Calculated properties

compound & method & remark & static relative permittivity ε_r \\
\hline
a-InGeZnHfOx (In:Ge:Zn:Hf = 57:26:12:5) & DFT-r2SCAN & a learned potential made the glass & 14.632 \\